Calculated properties

| Formula | Case | Method | Remark | Total net Bader charge summed over the adsorbate atoms [e] | Work function shift upon adsorption [eV] | Largest harmonic frequency of the adsorbed species [cm^-1] |
|---|---|---|---|---|---|---|
| CH₃CC adsorbed on the Ru(0001) surface precovered with 3.9 × 10^14 N atoms/cm² | 1.02 nm² surface supercell | rev-vdW-DF2 | the search may have missed a lower arrangement of the layer | -0.49 | -0.49 | 3005 |